## TlSrPS4 (Pnma)
r2SCAN+rVV10 results
electric field gradient V_zz at P: -0.32 ×10²¹ V/m²
P quadrupolar asymmetry parameter η_Q: 0.28

## Ti6Pd5Pt (Cmmm)
r²SCAN results
average Bader volume per Ti atom: 10.6 Å³
average Bader volume per Pd atom: 19.8 Å³
average Bader volume per Pt atom: 22.5 Å³

## GaSi3C3N (Pm)
r2SCAN with spin–orbit coupling results
spin-orbit-induced spin splitting in the valence band: 0.00 meV
conduction-band spin splitting Δ_c: 1 meV

## KCd(CO3)2 (C2/c)
HSE results
largest sphere-integrated O moment magnitude: 0.12 μB

## C12H14BiBr5N2 (P21/c)
r2SCAN+rVV10 results
splitting of the top two valence bands: 0.00 eV

## Ir5CuGa6 (P2/m)
r²SCAN results
bare Drude plasma energy: 4.79 eV
minimum unscreened ħω_p over polarizations: 3.71 eV
lowest bulk plasmon energy: 20.09 eV
plasmonic quality factor −ε_1/ε_2 at 633 nm: 0.10
absorptance averaged over the solar spectrum in the opaque limit: 42 %
luminous transmittance of a 10 nm thick film: 27 %

## low-temperature chromic iodide
r2SCAN+U+rVV10 results
second-order elastic constant C11: 48.7 GPa
second-order elastic constant C12: 11.6 GPa
second-order elastic constant C13: 5.8 GPa
second-order elastic constant C33: 23.8 GPa
second-order elastic constant C44: 6.3 GPa
second-order elastic constant C14: -0.1 GPa

## LiCu2BP2O8(OH)2 (C2/c)
r²SCAN results
electron DOS effective mass: 8.3 m₀
300 K effective density of conduction-band states N_C: 6e+20 cm^-3
CB1–CB2 separation within the CBM spin channel: 0.00 eV
energy separation to the opposite-spin conduction band minimum: 3.45 eV
hole mass: 5.6 m₀
valence band DOS mass: 3.6 m₀

## TiTa2Pd (P4mm)
r²SCAN results
plasma frequency ω_p: 5.09 eV
r.m.s. Fermi speed: 4.72 ×10⁵ m/s
resistivity–mean free path product (ρλ): 9.43 ×10⁻¹⁶ Ω m²
minimum plasma energy ħω_p: 3.99 eV
largest intraband plasma frequency: 5.56 eV
ρλ along the most favorable axis: 7.99 ×10⁻¹⁶ Ω m²

## PrPt (Pnma)
r²SCAN results
ε_2^inter(3 eV): 14
ε_2^inter(5 eV): 7.4

## Ti2V4Al3C3 (C2/c)
r²SCAN results
CIELAB lightness: 74
CIELAB a*: -2
CIELAB b* (+ yellow, − blue): 1
chroma C*: 2

## Ga2TeSeS (Cc)
r2SCAN+rVV10 results
effective mass of electrons: 0.20 m₀

## Rb2PbBr3Cl (Immm)
r2SCAN+rVV10 results
electric field gradient V_zz at Rb: -1.98 ×10²¹ V/m²
Rb quadrupolar asymmetry parameter η_Q: 0.20
magnitude of C_Q(Rb): 6.39 MHz
highest zero-field quadrupole resonance frequency of the Rb nuclei: 3.21 MHz
electric field gradient V_zz at Pb: -6.26 ×10²¹ V/m²
Pb quadrupolar asymmetry parameter η_Q: 0.72

## PbThTe3 (P21/m)
r2SCAN+rVV10 shifted to the HSE06 gap results
static refractive index n(0): 3.63
ε_inf: 13.2
real refractive index (589 nm): 4.76
Δn (long-wavelength limit): 0.245
double refraction for 589 nm light: 0.397
lowest photon energy with direct absorption coefficient α_dir ≥ 1 μm⁻¹: 1.29 eV

## La2Rh2Al (Immm)
r²SCAN results
resistivity × MFP, worst axis: 27.7 ×10⁻¹⁶ Ω m²

## Mn2NbSe6 (C2/m)
r2SCAN+rVV10 results
saturation magnetization: 0.41 T
spin polarization P at the Fermi energy: 70 %